* Na4Si5N8 (C2, #5): r²SCAN density 3.09 g/cm³, energy above competing phases 39 meV/atom, cohesive energy 4.93 eV/atom
* CsCoO2 (P212121, #19): PBE+U density 4.94 g/cm³